Simulation summary

Q: What does r2SCAN give for an O atom (bonded to 1 Ga and 2 Zn; 2.93 Å from the defect) at interstitial H (charge -1; as H on metal; nearest metals Zn at 1.6 Å, In at 2.0 Å, Zn at 2.5 Å, Zn at 2.5 Å and Ga at 3.0 Å) in amorphous InGaZnO4 (remark: not checked against measurements; a learned potential made the glass; usually not the lowest form at this charge; without the cell's charged background, about 0.2 eV higher per unit of positive charge; with the core hole its sign may differ)?
A: The O 1s BE shift (initial state only) vs. mean O BE of the defect-free film is -0.30 eV and the initial-state O 1s core-level binding energy shift relative to the same atom in the defect-free structure is -0.23 eV.